Simulation summary

With rev-vdW-DF2, we obtain for the band of the bend of SiH bonded to two N and O (mixed with the torsion of OH bonded to Si; the lower in wavenumber of 2 such; one mode per cell) at the reacting site after the step Hf-O-H* + SiH(NMe2)3 → Hf-O-SiH(NMe2)2* + HNMe2 (earlier: HfCl4 binds at O-H and loses Cl as HCl, then H2O replaces the grafted group's Cl with OH, releasing HCl (three times)) on hydroxylated α-cristobalite SiO2(101) (single silanols, 4.9 OH/nm²) (1.6 nm² surface cell) (remark: not checked against measurements; the product may have lower forms) a per-cell infrared absorption intensity for light polarized normal to the surface of 7.6 km/mol.